DFT results

1. ScOCl (Pmmn, orthorhombic): QSGW calculated smallest direct gap 8.294 eV
2. ordered MgTiIrIn0.5Al0.5 (P-4m2, tetragonal), +1% (001) biaxial strain, out-of-plane dimension fixed: evGW0@r2SCAN calculated smallest direct gap 1.351 eV, median energy of the optical transitions 2.950 eV
3. BeHg2SeTe2 (P3m1, trigonal): PBE0 calculated smallest direct gap 1.060 eV
4. RbBaAs (P-62m), on the lattice of KBaAs: HSE06 calculated smallest direct gap 0.942 eV
5. Al3Ga4SbAs6 (R3m, rhombohedral), +2.25% shear, axes [11-20] and [0001]: r²SCAN calculated smallest direct gap 0.242 eV
6. ScSr2O3F (P4/nmm, tetragonal): CAM-B3LYP calculated smallest direct gap 8.494 eV
7. Li2Na2AgRb3Te4 (Fmm2, orthorhombic): B3LYP calculated smallest direct gap 2.081 eV
8. C28H26Si2 (P-1, triclinic): HSE06+D3 calculated smallest direct gap 1.661 eV
9. MgAl2SnO6 (P-3m1), at 1.5 GPa: HSE06+D3 calculated smallest direct gap 1.660 eV, median energy of the optical transitions 12.80 eV
10. ZrSiS4 (I4_1/amd, tetragonal), at 4 gigapascals: HSE06 calculated smallest direct gap 2.823 eV
11. Anh-B (Mg14Si5O24), (001) plane strained biaxially by +1%: r2SCAN-L calculated smallest direct gap 5.256 eV
12. ZnCsP (P-6m2, hexagonal): HSE06 calculated smallest direct gap 1.510 eV, hole mass (harmonic mean over directions) 0.266 m_e